Calculated properties

InGaZnO₄ (amorphous, quench rate = 3 K/ps), O atom (bonded to 1 In, 1 Ga and 1 Zn; 3.83 Å from the defect) at interstitial H (charge +1; as a hydroxyl; nearest metals Zn at 2.5 Å, Zn at 2.6 Å, In at 2.7 Å, Zn at 2.9 Å and Zn at 3.0 Å) by LAK on r²SCAN geometries (remark: such values missed their lab check; a learned potential made the glass) -> electric quadrupole coupling constant C_Q of the O-17 nucleus 3.35 MHz